DFT results

- tetragonal Ir4 Mn1 (I4/m): DFT (r2SCAN) mass per unit volume 19.52 g/cm3, cohesive energy of the solid 6.54 eV atom⁻¹, DOS at E$_{F}$ 0.768 per eV per atom
- tetragonal Co3 Fe6 Ti1 (P4/mmm): DFT (PBE) mass per unit volume 7.82 g/cm3, energy relative to competing phases 30 meV per atom, cohesive energy of the solid 5.09 eV atom⁻¹, DOS at E$_{F}$ 0.54 per eV per atom
- rhombohedral Al2 O6 Sr1 Th1 (R32): DFT (r2SCAN) mass per unit volume 7.26 g/cm3, cohesive energy of the solid 6.73 eV atom⁻¹
- rhombohedral Er1 Na1 O2 (R$\bar{3}$m): DFT (r2SCAN) mass per unit volume 6.92 g/cm3, energy relative to competing phases 6 meV per atom
- elpasolite BiKCs₂F₆: DFT (r2SCAN) mass per unit volume 4.73 g/cm3, energy relative to competing phases 5 meV per atom, cohesive energy of the solid 3.83 eV atom⁻¹
- cubic ordered Cs$_{0.75}$Rb$_{0.25}$Au (Pm$\bar{3}$m): DFT (PBE) mass per unit volume 5.30 g/cm3, energy relative to competing phases 13 meV per atom, cohesive energy of the solid 2.18 eV atom⁻¹
- tetragonal Mo$_{2}$B (dimolybdenum boride) (I4/m), no spin: DFT (PBE) mass per unit volume 9.16 g/cm3, cohesive energy of the solid 6.62 eV atom⁻¹, DOS at E$_{F}$ 0.75 per eV per atom [measured: Mo2B (tetragonal, I4/mcm): density = 9.2 g/cm³ (298 K)]
- trigonal N1 S2 Ta2 (P$\bar{3}$m1): r2SCAN+rVV10 mass per unit volume 9.15 g/cm3, cohesive energy of the solid 6.73 eV atom⁻¹, DOS at E$_{F}$ 0.283 per eV per atom